Calculated properties

Br6 Na1 Re1 (C2/m) by r2SCAN+rVV10 → NN Re–Br separation 2.45 Å, NN Na–Br separation 2.86 Å
Cr7 Te8 (C2/m) by r²SCAN → NN Cr–Te separation 2.78 Å
Mg4 Rh1 Zn1 (I4/mcm) by r²SCAN → NN Mg–Rh separation 2.68 Å, NN Rh–Zn separation 2.77 Å
P1 Pd3 Sn2 (Cmc21) by r²SCAN → NN Pd–P separation 2.41 Å, NN Pd–Sn separation 2.66 Å
Li2PbCeSe4 (P2/m) by r²SCAN → NN Ce–Se separation 2.82 Å, NN Li–Se separation 2.82 Å, NN Pb–Se separation 3.02 Å
Fr2PtPo2 (Immm) by r2SCAN+rVV10 → NN Pt–Po separation 2.75 Å, NN Fr–Po separation 3.89 Å
La2 Mg1 Sr1 (P4mm) by r²SCAN → NN La–Mg separation 3.46 Å, NN Sr–Mg separation 3.63 Å, distance between nearest lanthanum atoms 3.66 Å
SrNi2Ga2 (Fddd) by r²SCAN → NN Ni–Ga separation 2.35 Å, NN Sr–Ni separation 3.21 Å
K2 S3 Th1 (C2/m) by r2SCAN+rVV10 → NN Th–S separation 2.80 Å, NN K–S separation 3.06 Å
Au1 Mn1 Ni2 (I4/mmm) by r²SCAN → NN Mn–Ni separation 2.62 Å, NN Ni–Au separation 2.62 Å
Co1 H8 Li2 Pa1 (P2/m) by r²SCAN → NN Co–H separation 1.55 Å, NN Li–H separation 1.79 Å, NN Pa–H separation 2.35 Å
YAuGa (P63/mmc) by r²SCAN → NN Au–Ga separation 2.59 Å, NN Y–Au separation 3.15 Å